crystal & space group & case & theory & work function [eV] \\
\hline
(1 0 2) FeReB₄ surface & Pmma & - & PBEsol & 5.09 \\
(0 0 1) Ga₃Cd₂Ni₄ surface & I4/mmm & ISPIN = 1 & r2SCAN & 3.99 \\
half-Heusler LiGaSn & F-43m & (110) surface & r2SCAN & 3.70 \\
(1 0 0) C15 Laves phase Pd₂Ba surface & - & - & r2SCAN & 2.73 \\
Pt2Zn & P2/m & (113) surface & r2SCAN & 5.22 \\
(2 2 1) ScB₄ surface & P4/mbm & - & r2SCAN & 4.16 \\
(0 2 1) IrRu₂Re surface & Cmcm & - & r2SCAN & 4.51 \\
(0 1 0) Ga₃Sr₂Ge surface & Fmmm & - & r2SCAN & 2.22 \\
(3 1 3̄) eta2-AlCu surface & - & - & r2SCAN & 4.66 \\
(0001) Zr₆In₂P₃S₆ surface & R3̄ & - & r2SCAN & 3.89 \\
WBe3 & P-3m1 & (0001) surface & r2SCAN & 5.00 \\
(0001) Ti₁₃Pt₂N₁₂ surface & P3̄m1 & - & r2SCAN & 4.32 \\
ThAuH & Cmcm & (041) surface & r2SCAN & 3.46 \\
(1 1 0) AuZr surface & P4/nmm & - & r2SCAN & 4.21 \\
(1 1 2) In₂AuPdRh surface & P2/m & - & r2SCAN+rVV10 & 4.76 \\
(101̄0) Mo₃HfScC₅ surface & P6₃mc & - & r2SCAN & 3.60 \\
ZrZnSi & Pnma & (013) surface & r2SCAN & 4.14 \\
(1 0 2) ZnAgSc₂ surface & P4/mmm & - & r2SCAN & 3.80 \\
(0 0 1) Zr₃As₂ surface & Pnma & - & r2SCAN & 3.68 \\
(1 1 2) AlNi₆Nb surface & P4/mmm & ISPIN = 1 & r2SCAN & 4.97 \\
(0 0 1) ScNiBa₂GeO₃ surface & P4/nmm & ISPIN = 1 & r2SCAN+rVV10 & 1.87 \\
(1 0 0) In₄Ni₄LaBa surface & P2/m & ISPIN = 1 & PBEsol & 2.10 \\
(1 0 0) Bi₂PtPdSb₂ surface & P2₁ & - & r2SCAN & 4.19 \\
(2 1 0) AlAu surface & Pnma & - & r2SCAN & 4.59 \\
(1 1 0) AlCuMgLi surface & F4̄3m & - & PBEsol & 3.66 \\
(112̄4) OsLaSiH₂ surface & P6₃/mmc & - & PBEsol & 3.73 \\
(3 1 0) TiZr₂Si₂ surface & P4/mbm & - & r2SCAN & 3.87 \\
molybdenum iron boride (Mo₂FeB₂) & P4/mbm & (3 0 1) face & r2SCAN & 4.56 \\
(101̄0) Bi₃La₅ surface & P6₃/mcm & - & r2SCAN+rVV10 & 3.45 \\
(0001) Os₂WC₂ surface & P6₃/mmc & - & r2SCAN & 5.15 \\
Mn2FeRh4Sb & I41/amd & (101) surface & r2SCAN & 4.32 \\
(1 0 0) CoFeP surface & F4̄3m & - & r2SCAN & 4.13 \\